{"formula": "Ni3Sn2Sb2", "sg": "C2/m", "xc": "vdW-DF-cx", "electronic density of states near the Fermi level (within about 0.2 eV) [states/eV per atom]": 0.434}
{"formula": "Ge3Si", "sg": "P3m1", "xc": "r2SCAN meta-GGA", "lattice parameter a [angstrom]": 3.950, "unit-cell edge length c [angstrom]": 19.58}
{"formula": "TaWS4", "sg": "P-6m2", "case": "V_W[0], 24-atom cell, μ_i = μ_i(pure element)", "xc": "rev-vdW-DF2", "formation enthalpy [eV]": 6.1}
{"formula": "GaAlO3", "sg": "Cc", "case": "(010) surface, 11.2 Å film", "xc": "r²SCAN+rVV10", "ionization energy [eV]": 7.4}
{"formula": "Nb2W2MoS10", "case": "Se substituting for S (site 4 of 5) in a sheet, 1 in 20", "xc": "MACE-MPA-0 (machine-learned potential)", "substitution energy [eV]": 0.3}
{"formula": "Ga5AlAs6", "sg": "P3m1", "case": "neutral As-on-Ga antisite (site 5 of 5), 36-atom cell, from the pure elements", "xc": "DFT (PBE)", "formation enthalpy [eV]": 1.8}
{"formula": "WMoSe4", "sg": "Pmma", "xc": "optB88-vdW", "remark": "doubtful: it includes the strain energy of another functional's geometry", "heat of formation [eV atom⁻¹]": -0.6}
{"formula": "Ga-I(010) slab", "case": "15.3 Å thick", "xc": "r²SCAN+D3(BJ)", "work function [eV]": 4.8, "experimental value": "Ga (Cmce): work function = 4.2 eV (metallic)"}
{"formula": "MoSSe", "sg": "P-6m2", "case": "Cl_Se, 1 out of 8", "xc": "r²SCAN+D3(BJ)", "remark": "doubtful", "net spin magnetisation per cell [μ_B]": 0.127, "largest atomic spin magnetic moment [μ_B]": 0.038}
{"formula": "α-CdIn2Se4", "case": "P_Se, 1 out of 16", "xc": "r2SCAN meta-GGA", "lattice parameter a [angstrom]": 5.824, "unit-cell edge length c [angstrom]": 6.061, "mean distance between the dopant and its 3 nearest neighbours [angstrom]": 2.536, "volume change per atom [%]": 0.103}
{"formula": "Ti2N2O", "sg": "Cmc21", "case": "N_i[0], calculated in a cell of 30 atoms", "xc": "DFT (PBE)", "maximum host-atom displacement [angstrom]": 0.668}
{"formula": "α-quartz GeO2", "sg": "P3221", "case": "V_Ge[0], calculated in a cell of 27 atoms", "xc": "DFT-LDA", "remark": "doubtful", "largest atomic spin magnetic moment [μ_B]": 0.630}